Relaxed structures from a DFT study of S on As's site at the As core of the 90° Shockley partial in AlAs (F-43m)

They can include metastable forms and reference structures, such as a clean host or a free molecule. Learned potentials proposed many of the starting structures, and made any amorphous part.

The defect in the dipole's cell (Al288As287S, charge -1), relaxed in r2SCAN:
576
Lattice="19.6482 -19.728 0.0167 22.0094 19.728 -0.0284 0 0 16.0645" pbc="T T T"
As 20.443 -16.854 0.02
Al 22.74 -16.03 0.025
As 22.638 -13.567 0.02
Al 18.031 -12.718 0.016
Al 24.926 -12.712 0.014
As 17.99 -10.253 0.018
As 24.891 -10.263 0.017
As 11.002 -10.25 0.012
Al 27.2 -9.474 0.007
Al 20.311 -9.439 0.021
As 20.346 -6.975 0.027
As 27.201 -7.023 0.021
Al 22.667 -6.153 0.029
Al 29.506 -6.246 0.023
Al 8.606 -6.127 0.016
Al 15.721 -6.132 0.015
As 29.521 -3.791 0.034
As 8.511 -3.671 0.025
As 15.859 -3.676 0.018
As 22.821 -3.686 0.041
Al 3.805 -2.872 0.015
Al 18.221 -2.851 0.035
Al 25.159 -2.86 0.039
As 18.626 -0.41 0.037
Al 28.286 0.34 0.036
Al 1.117 0.416 0.035
As 28.374 2.804 0.026
As 7.636 2.872 -0.007
As 21.225 2.886 0.031
As 14.417 3.018 0.001
Al 30.769 3.607 -0.01
Al 23.564 3.703 0.038
Al 16.695 3.78 0.015
As 30.705 6.096 -0.009
As 16.754 6.225 0.003
As 23.654 6.165 0.018
Al 12.164 6.986 -0.012
Al 19.05 7.029 0.007
Al 25.993 6.963 0.017
Al 33.028 6.992 -0.018
As 12.153 9.427 -0.006
As 26.008 9.433 0.001
As 19.055 9.483 -0.006
Al 14.454 10.23 -0.01
Al 21.361 10.296 -0.005
Al 28.335 10.264 -0.01
As 28.296 12.733 -0.014
As 21.307 12.754 -0.017
Al 16.699 13.545 -0.021
Al 23.62 13.567 -0.014
As 23.499 16.025 -0.022
As 3.448 -0.423 0.089
As 25.773 -0.438 0.059
Al 7.927 0.395 0.053
Al 20.962 0.429 0.056
Al 13.982 0.621 0.272
Al 11.657 0.604 1.377
Al 32.598 0.355 1.824
As 12.258 -3.57 1.871
As 10.979 2.931 1.936
As 16.993 -16.83 2.023
Al 19.304 -16.014 2.03
As 19.185 -13.553 2.026
As 26.072 -13.532 2.006
Al 14.537 -12.706 2.02
Al 21.494 -12.739 2.027
As 21.451 -10.278 2.028
As 28.338 -10.28 2.011
As 14.502 -10.234 2.017
Al 23.756 -9.459 2.031
Al 30.651 -9.513 2.014
Al 9.836 -9.395 2.024
Al 16.834 -9.419 2.027
As 30.633 -7.074 2.02
As 16.867 -6.952 2.036
As 23.775 -7.002 2.037
As 9.841 -6.903 2.022
Al 32.924 -6.266 1.994
Al 26.084 -6.213 2.038
Al 12.191 -6.053 1.96
Al 19.204 -6.14 2.035
As 32.886 -3.819 1.97
As 5.022 -3.68 2.032
As 19.351 -3.677 2.047
Al 35.122 -2.894 1.992
Al 14.702 -2.805 2.004
Al 21.698 -2.845 2.044
As 34.9 -0.425 1.964
Al 39.334 0.443 2.006
As 32.018 2.779 1.964
As 4.234 2.864 2.014
As 17.78 2.89 2.023
As 24.752 2.863 2.034
Al 27.134 3.622 2.038
Al 6.497 3.747 1.978
Al 20.084 3.725 2.032
Al 34.334 3.707 1.98
Al 13.244 3.797 1.985
As 27.18 6.107 2.014
As 13.304 6.232 2.011
As 20.181 6.186 2.018
As 34.221 6.174 1.989
Al 29.519 6.949 1.995
Al 8.721 7.005 1.971
Al 15.605 7.008 2.014
Al 22.496 7.005 2.018
As 29.526 9.437 1.995
As 15.605 9.454 2.006
As 22.519 9.468 2.007
Al 17.897 10.284 2.005
Al 24.842 10.283 2.005
As 17.846 12.739 1.995
As 24.802 12.749 1.999
Al 20.141 13.567 1.994
Al 27.127 13.582 2
As 20.016 16.024 1.986
Al 22.31 16.851 1.989
As 22 19.308 2.004
As 26.17 -3.753 2.062
Al 28.487 -3.034 2.107
Al 7.349 -2.798 2.068
As 15.283 -0.412 2.082
As 22.133 -0.402 2.054
Al 4.643 0.416 2.077
Al 17.556 0.427 2.056
Al 24.536 0.405 2.057
As 7.023 -0.35 2.197
As 29.047 -0.616 2.342
As 31.312 -0.654 3.585
As 11.805 -0.388 3.693
Al 31.705 -3.075 3.948
Al 11.201 -2.759 3.941
As 20.448 -16.855 4.042
Al 22.749 -16.034 4.043
As 22.633 -13.576 4.036
As 15.706 -13.537 4.03
Al 24.932 -12.756 4.031
Al 18.027 -12.724 4.035
As 11 -10.26 4.027
As 17.988 -10.262 4.032
As 24.88 -10.304 4.035
Al 27.184 -9.514 4.027
Al 13.325 -9.387 4.018
Al 20.307 -9.447 4.036
As 27.171 -7.075 4.044
As 20.341 -6.985 4.04
As 13.338 -6.898 4.002
Al 22.656 -6.159 4.044
Al 15.697 -6.11 4.04
Al 8.681 -6.012 4.035
As 36.236 -3.718 4.01
As 8.711 -3.495 4.046
Al 3.781 -2.881 4.033
Al 18.187 -2.838 4.043
As 3.435 -0.428 4.039
As 38.225 -0.403 4.017
Al 1.108 0.415 4.036
Al 20.939 0.43 4.05
Al 35.903 0.45 4.008
As 14.337 2.87 3.979
As 21.229 2.886 4.032
As 35.517 2.897 3.999
As 7.575 3.004 4.011
Al 30.733 3.578 3.978
Al 16.632 3.705 4.022
Al 23.566 3.708 4.029
Al 37.837 3.729 4.006
Al 9.875 3.777 3.965
As 30.694 6.075 3.988
As 9.866 6.222 3.971
As 16.725 6.167 4.022
As 23.664 6.173 4.018
Al 12.163 7.011 4.013
Al 19.026 6.998 4.025
Al 26.001 6.98 4.009
Al 33.019 6.98 3.996
As 12.151 9.447 4.012
As 19.041 9.459 4.016
As 26.03 9.457 4.005
Al 14.451 10.248 4.01
Al 21.349 10.281 4.014
Al 28.363 10.303 4.002
As 14.414 12.693 3.997
As 21.297 12.742 4.007
As 28.36 12.793 4.001
Al 16.693 13.552 4.002
Al 23.609 13.558 4.006
As 23.481 16.016 4.003
Al 18.861 16.864 3.997
Al 29.486 -6.363 4.051
As 29.477 -3.949 4.101
As 22.792 -3.695 4.054
As 15.804 -3.644 4.053
Al 25.115 -2.874 4.075
As 18.593 -0.396 4.097
As 25.582 -0.43 4.14
Al 14.101 0.397 4.056
As 28.312 2.818 4.078
Al 27.963 0.384 4.272
Al 8.053 0.604 4.289
Al 10.376 0.598 5.402
Al 32.281 0.4 5.721
As 34.647 -0.426 5.914
As 16.979 -16.841 6.05
As 19.174 -13.563 6.046
Al 21.484 -12.751 6.046
Al 14.516 -12.721 6.032
As 21.437 -10.29 6.046
As 28.333 -10.303 6.032
As 14.49 -10.248 6.023
Al 23.742 -9.474 6.041
Al 30.647 -9.539 6.044
Al 9.832 -9.406 6.035
Al 16.823 -9.437 6.038
As 16.859 -6.973 6.036
As 9.838 -6.913 6.04
Al 32.903 -6.263 6.017
Al 19.191 -6.157 6.044
Al 12.186 -6.058 6.03
As 32.834 -3.818 5.978
As 5.003 -3.712 6.029
As 19.323 -3.698 6.044
As 12.248 -3.57 6.036
Al 35.056 -2.878 5.991
Al 7.317 -2.817 6.038
Al 39.3 0.428 6.048
As 31.944 2.826 5.987
As 4.223 2.863 6.04
As 10.993 2.931 5.952
As 17.757 2.88 6.036
As 24.703 2.884 6.045
Al 6.496 3.738 6.045
Al 13.28 3.727 5.997
Al 20.075 3.705 6.036
Al 27.07 3.687 6.047
Al 34.293 3.689 6.004
As 13.299 6.18 6.009
As 20.178 6.17 6.03
As 27.154 6.151 6.026
As 34.198 6.159 6.008
Al 29.509 6.937 6.001
Al 8.719 6.984 5.993
Al 15.594 6.999 6.028
Al 22.495 6.991 6.027
As 29.524 9.429 6.007
As 15.594 9.453 6.024
As 22.517 9.454 6.019
Al 17.891 10.283 6.023
Al 24.839 10.268 6.014
As 17.835 12.742 6.017
As 24.795 12.731 6.009
Al 20.133 13.569 6.015
Al 27.118 13.559 6.005
As 20.006 16.029 6.013
Al 22.304 16.855 6.016
As 22.004 19.315 6.033
Al 19.292 -16.024 6.051
As 26.065 -13.542 6.053
As 30.628 -7.112 6.057
As 23.751 -7.019 6.053
Al 26.06 -6.241 6.055
As 26.117 -3.788 6.084
Al 28.43 -3.094 6.128
Al 21.658 -2.864 6.052
Al 14.663 -2.787 6.08
As 6.754 -0.417 6.119
As 22.022 -0.416 6.056
Al 4.478 0.401 6.081
Al 17.39 0.43 6.093
Al 24.334 0.439 6.059
As 15.005 -0.341 6.204
As 28.889 -0.683 6.381
As 31.141 -0.625 7.589
As 10.231 -0.406 7.704
As 15.676 -13.56 8.045
Al 24.917 -12.731 8.048
As 10.985 -10.279 8.047
Al 27.179 -9.52 8.042
Al 13.319 -9.431 8.035
As 13.359 -6.955 8.017
Al 15.708 -6.145 8.047
As 15.843 -3.687 8.048
As 36.181 -3.701 8.02
Al 31.658 -3.037 7.954
Al 38.46 -2.857 8.022
Al 10.836 -2.787 7.951
As 38.08 -0.409 8.01
As 28.202 2.802 8.049
As 35.46 2.842 8.012
As 7.639 2.868 8.026
As 14.42 3.018 8.032
Al 30.62 3.554 8.012
Al 37.788 3.701 8.022
Al 9.895 3.756 7.968
Al 16.701 3.774 8.048
As 30.659 6.057 8.01
As 9.862 6.198 7.997
As 16.757 6.22 8.04
As 23.649 6.17 8.042
Al 12.169 6.973 8.021
Al 19.055 7.021 8.041
Al 25.983 6.978 8.038
Al 32.99 6.952 8.019
As 12.156 9.409 8.027
As 26.006 9.442 8.028
As 19.057 9.476 8.03
Al 14.441 10.255 8.03
Al 21.364 10.288 8.029
Al 28.339 10.254 8.022
As 14.391 12.708 8.026
As 21.308 12.747 8.02
As 28.301 12.725 8.018
Al 16.667 13.569 8.014
Al 23.621 13.56 8.02
As 23.502 16.018 8.016
As 20.444 -16.861 8.059
Al 22.739 -16.038 8.061
As 22.629 -13.579 8.055
Al 18.002 -12.74 8.052
As 17.968 -10.274 8.051
As 24.87 -10.289 8.051
Al 20.29 -9.459 8.054
As 27.16 -7.084 8.059
As 20.315 -6.996 8.06
Al 29.474 -6.377 8.073
Al 22.63 -6.177 8.062
Al 8.608 -6.13 8.05
As 29.459 -3.968 8.112
As 8.516 -3.674 8.058
As 22.735 -3.715 8.073
Al 3.807 -2.876 8.05
Al 18.201 -2.862 8.059
Al 25.047 -2.894 8.081
As 3.449 -0.428 8.127
As 18.583 -0.419 8.053
As 25.331 -0.436 8.092
Al 1.117 0.41 8.079
Al 7.936 0.393 8.088
Al 20.9 0.432 8.055
Al 35.662 0.365 8.059
As 21.21 2.883 8.052
Al 23.544 3.71 8.055
Al 27.633 0.379 8.161
Al 13.995 0.618 8.305
Al 11.668 0.601 9.413
As 12.259 -3.575 9.906
As 16.976 -16.847 10.045
As 26.07 -13.541 10.039
As 14.47 -10.28 10.05
As 28.335 -10.299 10.046
Al 32.877 -6.202 10.039
Al 12.188 -6.061 9.994
As 32.792 -3.738 10.02
Al 14.702 -2.81 10.041
Al 35.04 -2.81 10.022
As 34.414 -0.442 10.017
Al 31.094 0.292 10.029
Al 39.261 0.416 10.003
As 31.78 2.697 10.023
As 4.238 2.859 10.046
As 10.985 2.928 9.97
Al 34.206 3.568 10.015
Al 6.5 3.741 10.011
Al 13.25 3.794 10.02
As 27.149 6.143 10.05
As 34.148 6.073 10.022
As 13.306 6.229 10.049
Al 29.506 6.924 10.037
Al 8.72 6.992 10.006
Al 15.605 7.014 10.046
As 29.523 9.419 10.031
As 15.599 9.464 10.038
As 22.523 9.46 10.041
Al 17.893 10.289 10.034
Al 24.845 10.276 10.042
As 17.832 12.746 10.018
As 24.806 12.743 10.032
Al 20.13 13.568 10.02
Al 27.13 13.576 10.031
As 19.997 16.024 10.003
Al 22.293 16.849 10.012
As 21.954 19.303 10.019
Al 19.287 -16.024 10.058
As 19.171 -13.564 10.056
Al 14.476 -12.765 10.052
Al 21.482 -12.749 10.059
As 21.438 -10.289 10.06
Al 30.655 -9.554 10.055
Al 23.743 -9.469 10.063
Al 9.83 -9.408 10.058
Al 16.805 -9.45 10.06
As 30.634 -7.131 10.063
As 16.842 -6.979 10.069
As 23.756 -7.013 10.067
As 9.839 -6.913 10.056
Al 19.176 -6.162 10.071
Al 26.064 -6.22 10.064
As 26.133 -3.761 10.074
As 5.028 -3.685 10.063
As 19.303 -3.698 10.084
Al 28.43 -2.974 10.077
Al 21.636 -2.864 10.084
Al 7.353 -2.801 10.101
As 28.724 -0.519 10.09
As 15.29 -0.416 10.123
As 21.952 -0.41 10.1
Al 4.652 0.412 10.107
Al 17.565 0.419 10.102
Al 24.273 0.437 10.106
As 17.786 2.882 10.059
As 24.69 2.876 10.072
Al 20.091 3.713 10.072
Al 27.063 3.676 10.067
As 20.187 6.176 10.053
Al 22.502 6.996 10.057
As 7.03 -0.352 10.229
As 11.811 -0.389 11.731
Al 35.774 0.38 11.898
Al 13.315 -9.401 12.05
As 13.333 -6.909 12.036
As 29.466 -3.953 12.043
As 36.21 -3.711 12.007
Al 11.203 -2.759 11.976
As 38.155 -0.407 12.012
Al 1.104 0.412 12.035
As 35.478 2.85 12.008
As 14.341 2.869 12.016
As 7.577 3.004 12.045
Al 37.799 3.704 12.015
Al 9.878 3.774 11.999
As 9.868 6.219 12.008
Al 32.998 6.952 12.03
As 19.042 9.457 12.042
Al 14.444 10.268 12.038
Al 21.35 10.279 12.045
Al 28.364 10.297 12.037
As 14.397 12.719 12.022
As 21.297 12.739 12.029
As 28.361 12.789 12.034
Al 16.68 13.564 12.023
Al 23.608 13.555 12.033
As 23.48 16.014 12.022
Al 18.836 16.868 12.007
As 20.449 -16.858 12.06
Al 22.749 -16.035 12.069
As 15.687 -13.56 12.053
As 22.633 -13.577 12.065
Al 24.93 -12.757 12.061
Al 18.01 -12.738 12.062
As 10.991 -10.281 12.059
As 17.977 -10.275 12.064
As 24.878 -10.305 12.065
Al 20.297 -9.457 12.068
Al 27.181 -9.515 12.055
As 27.164 -7.078 12.066
As 20.328 -6.995 12.072
Al 29.477 -6.364 12.055
Al 22.641 -6.168 12.074
Al 15.691 -6.118 12.077
Al 8.681 -6.013 12.067
As 15.798 -3.651 12.094
As 22.758 -3.708 12.084
As 8.713 -3.497 12.079
Al 31.681 -3.042 12.093
Al 3.779 -2.882 12.057
Al 25.072 -2.888 12.079
Al 18.18 -2.844 12.095
As 3.432 -0.429 12.057
As 25.387 -0.434 12.101
Al 14.108 0.396 12.096
Al 27.695 0.391 12.052
As 28.228 2.813 12.08
As 21.228 2.883 12.088
Al 30.653 3.545 12.058
Al 16.637 3.701 12.057
Al 23.564 3.705 12.095
As 30.671 6.051 12.053
As 16.728 6.163 12.05
As 23.664 6.17 12.069
Al 12.165 7.008 12.053
Al 19.03 6.995 12.056
Al 26.001 6.98 12.068
As 12.153 9.442 12.06
As 26.03 9.456 12.05
As 18.583 -0.401 12.167
Al 20.924 0.429 12.154
Al 8.055 0.604 12.321
As 31.214 -0.631 12.441
Al 10.375 0.598 13.434
As 28.999 -0.637 13.834
Al 28.463 -3.042 14.036
Al 35.11 -2.892 14.034
As 34.864 -0.43 14.018
Al 39.326 0.432 14.007
As 10.993 2.931 13.987
Al 13.279 3.728 14.032
Al 34.316 3.695 14.026
As 13.3 6.181 14.047
As 34.212 6.164 14.037
Al 8.721 6.996 14.025
As 29.524 9.434 14.047
As 15.598 9.45 14.04
Al 17.893 10.283 14.046
As 17.84 12.74 14.029
As 24.793 12.732 14.041
Al 20.137 13.57 14.035
Al 27.115 13.561 14.035
As 20.012 16.029 14.017
Al 22.309 16.856 14.031
As 22.021 19.317 14.034
As 16.983 -16.838 14.052
Al 19.296 -16.022 14.067
As 19.179 -13.56 14.07
As 26.068 -13.535 14.084
Al 14.527 -12.715 14.06
Al 21.49 -12.745 14.074
As 21.445 -10.283 14.076
As 28.337 -10.287 14.064
As 14.497 -10.243 14.054
Al 23.75 -9.463 14.071
Al 30.645 -9.506 14.08
Al 9.834 -9.404 14.064
Al 16.83 -9.431 14.07
As 30.626 -7.069 14.084
As 16.868 -6.968 14.071
As 23.766 -7.007 14.079
As 9.839 -6.911 14.071
Al 32.916 -6.256 14.068
Al 19.202 -6.151 14.082
Al 26.074 -6.219 14.075
Al 12.187 -6.056 14.063
As 26.15 -3.764 14.078
As 32.875 -3.811 14.061
As 4.999 -3.71 14.057
As 19.345 -3.691 14.089
As 12.248 -3.569 14.071
Al 21.686 -2.856 14.106
Al 7.314 -2.815 14.067
Al 14.663 -2.786 14.12
As 6.749 -0.416 14.146
As 22.103 -0.413 14.142
Al 4.472 0.403 14.104
As 31.992 2.788 14.059
As 4.223 2.867 14.069
As 17.758 2.882 14.076
As 24.733 2.87 14.109
Al 6.496 3.743 14.076
Al 20.076 3.708 14.085
Al 27.104 3.653 14.102
As 27.168 6.128 14.081
As 20.178 6.173 14.068
Al 29.513 6.944 14.053
Al 15.595 6.998 14.051
Al 22.495 6.992 14.07
As 22.516 9.456 14.054
Al 24.839 10.268 14.054
As 15.007 -0.341 14.248
Al 17.393 0.432 14.154
Al 24.457 0.416 14.174
Al 32.567 0.369 14.164
As 10.222 -0.406 15.734
As 13.371 -6.938 16.049
As 36.245 -3.726 16.045
Al 10.832 -2.785 15.983
S 31.674 -0.603 16.038
As 38.268 -0.406 16.042
Al 35.962 0.449 16.013
As 35.531 2.892 16.034
Al 37.846 3.735 16.04
Al 9.891 3.761 15.999
As 9.86 6.205 16.029
As 14.425 12.672 16.044
Al 18.869 16.858 16.033
As 15.709 -13.53 16.072
Al 13.336 -9.41 16.065
Al 31.789 -2.953 16.051
